First-principles data

When Si substituting for Al at the Σ5 (210)[001] symmetric tilt grain boundary in CsCl-type NiAl (one solute atom per 0.73 nm²) is calculated with RPBE (remark: not checked against measurements), the segregation energy from a substitutional site in bulk NiAl (negative if bound) (most stable site) is -0.24 eV.